According to PET-OMAD-S (machine-learned potential), ZrW2N3 (P-3m1) has a shear modulus (Hill average) of 90.66 GPa, a Young's modulus (Hill average) of 249.7 GPa, an elastic constant C11 of 451.2 GPa, an elastic constant C12 of 249.2 GPa, an elastic constant C13 of 309.4 GPa and an elastic constant C33 of 404.7 GPa.
At the PET-OMat-S (machine-learned potential) level, NiCr₂Se₄ (Fd3̄m) shows a shear modulus (Hill average) of 18.00 GPa, a Young's modulus (Hill average) of 50.02 GPa, an elastic constant C11 of 108.5 GPa, an elastic constant C12 of 59.06 GPa, an elastic constant C44 of 14.53 GPa and a Poisson's ratio (Hill average) of 0.390.
According to PET-MAD-S 1.6 (machine-learned potential), HfNbW₂Mo₂ (Imm2) has a shear modulus (Hill average) of 78.36 GPa, a Young's modulus (Hill average) of 207.0 GPa, a Poisson's ratio (Hill average) of 0.321, a longitudinal speed of sound in a polycrystal of 4.763 km/s, a transverse speed of sound in a polycrystal of 2.446 km/s and an elastic Debye temperature of 313.8 K.
According to GGA-PBEsol, LaGaO₃ (Imma) has a shear modulus (Hill average) of 71.77 GPa, a Young's modulus (Hill average) of 189.9 GPa, an energy relative to the R-3c structure of -0.76 meV/atom, a Poisson's ratio (Hill average) of 0.323 and a longitudinal speed of sound in a polycrystal of 6.139 km/s.
According to PET-OMat-S+D3(BJ) (machine-learned potential), MgAlSe₂I (P2/m) has a shear modulus (Hill average) of 17.12 GPa, a Young's modulus (Hill average) of 44.32 GPa, a Poisson's ratio (Hill average) of 0.294, a longitudinal speed of sound in a polycrystal of 3.752 km/s, a transverse speed of sound in a polycrystal of 2.025 km/s and an elastic Debye temperature of 225.0 K.
At the PET-OMat-S (machine-learned potential) level, ZrPt2NiSi4 (Pm) shows a shear modulus (Hill average) of 32.32 GPa, a Young's modulus (Hill average) of 90.12 GPa, a Poisson's ratio (Hill average) of 0.394, a longitudinal speed of sound in a polycrystal of 4.620 km/s, a transverse speed of sound in a polycrystal of 1.929 km/s and an elastic Debye temperature of 260.1 K.
According to MEAM (force field), MnFe3 (Pm-3m) has a shear modulus (Hill average) of 46.35 GPa, a Young's modulus (Hill average) of 127.1 GPa, an elastic constant C11 of 193.3 GPa, an elastic constant C12 of 149.3 GPa, an elastic constant C44 of 75.92 GPa and a Poisson's ratio (Hill average) of 0.371.
At the GGA-PBEsol level, InGaAlSb₃ (P6₃mc) shows a shear modulus (Hill average) of 24.23 GPa, a Young's modulus (Hill average) of 62.22 GPa, an elastic constant C11 of 82.70 GPa, an elastic constant C12 of 34.96 GPa, an elastic constant C13 of 24.46 GPa and an elastic constant C33 of 98.78 GPa.